DFT results

antipolar o-ZrO₂ (210) film (Pbca, freestanding, 7 cation layers thick), orientation given in the axes of a 10.1 × 5.3 × 5.1 Å cell, both faces clean by r2SCAN+rVV10 (remark: this method missed its lab check) → percentage change from bulk in the separation of cation layers 1 and 2 (labelled from the surface whose vacuum level is higher) -11.2 %, percentage change from bulk in the separation of cation layers 2 and 3 (labelled from the surface whose vacuum level is higher) 7.2 %, percentage change from bulk in the separation of cation layers 3 and 4 (labelled from the surface whose vacuum level is higher) -1.0 %, percentage change from bulk in the separation of cation layers 4 and 5 (labelled from the surface whose vacuum level is higher) -2.7 %, percentage change from bulk in the separation of cation layers 5 and 6 (labelled from the surface whose vacuum level is higher) 7.5 %, percentage change from bulk in the separation of cation layers 6 and 7 (labelled from the surface whose vacuum level is higher) -17.1 %
freestanding (112)-oriented tetragonal HfO₂ (P42/nmc) thin film with a thickness of 7 cation layers, orientation given in the axes of a 3.6 × 3.6 × 5.2 Å cell, both faces clean by r2SCAN+rVV10 (remark: this method missed its lab check; the film left that phase as it relaxed, and what it became depends on the search) → percentage change from bulk in the separation of cation layers 1 and 2 (labelled from the surface whose vacuum level is higher) -18.4 %, percentage change from bulk in the separation of cation layers 2 and 3 (labelled from the surface whose vacuum level is higher) 14.9 %, percentage change from bulk in the separation of cation layers 3 and 4 (labelled from the surface whose vacuum level is higher) 0.4 %, percentage change from bulk in the separation of cation layers 4 and 5 (labelled from the surface whose vacuum level is higher) -5.3 %, percentage change from bulk in the separation of cation layers 5 and 6 (labelled from the surface whose vacuum level is higher) 16.6 %, percentage change from bulk in the separation of cation layers 6 and 7 (labelled from the surface whose vacuum level is higher) -19.5 %
unsupported 6-cation-layer Hf₀.₅Zr₀.₅O₂ (010) slab cleaved from the centrosymmetric orthorhombic Pbcn phase, 1 H₂O adsorbed on each side of the slab per 26 Å² cell, Hf and Zr on alternating planes, indexed to a 4.9 × 5.7 × 5.2 Å bulk cell by r2SCAN+rVV10 (remark: not checked against measurements; it may have no barrier to the lower form; sensitive to the arrangement of H; only metastable) → percentage change from bulk in the separation of cation layers 1 and 2 (labelled from the surface whose vacuum level is higher) -0.6 %, percentage change from bulk in the separation of cation layers 2 and 3 (labelled from the surface whose vacuum level is higher) 0.0 %, percentage change from bulk in the separation of cation layers 3 and 4 (labelled from the surface whose vacuum level is higher) 0.1 %, percentage change from bulk in the separation of cation layers 4 and 5 (labelled from the surface whose vacuum level is higher) 0.3 %, percentage change from bulk in the separation of cation layers 5 and 6 (labelled from the surface whose vacuum level is higher) 0.0 %